Calculated properties

AlH(N(CH3)3) adsorbed on Al-terminated D023-ZrAl3(110) / rev-vdW-DF2 / shortest bond from adsorbate Al to surface Al 2.63 Å / shortest bond from adsorbate Al to surface Zr 2.75 Å / shortest bond from adsorbate H to surface Al 1.89 Å / Al-N bond length within the adsorbate 2.09 Å / C-N bond length within the adsorbate 1.49 Å / Al-H bond length within the adsorbate 1.73 Å
Al(N(CH3)2)2(iPr-amd) adsorbed on Al-terminated NiAl(100), iPr-amd: N,N'-diisopropylacetamidinate / rev-vdW-DF2 / shortest bond from adsorbate Al to surface Al 2.59 Å / shortest bond from adsorbate C to surface Al 2.19 Å / shortest bond from adsorbate N to surface Al 2.00 Å / C-C bond length within the adsorbate 1.53 Å / longest Al-N bond length within the adsorbate 2.06 Å / longest C-N bond length within the adsorbate 1.55 Å